Simulation summary

When a C atom (in C13H17Hf; bonded to 3 H and C; one of 2 alike) of the adsorbed product of the step O-H* + Hf(MeCp)2Me(OMe) → O-Hf(MeCp)2Me* + MeOH on α-cristobalite SiO2(101) with 4.9 single silanols per nm² (coverage 0.61 per nm²) is calculated with PBEsol ΔSCF on r²SCAN+rVV10 geometries (remark: its lab check passed, but had no case like this; the product may have lower forms), the binding energy Eb of the carbon 1s level with respect to the vacuum level of the surface without adsorbates (calibrated to one measured line) is 290.12 eV.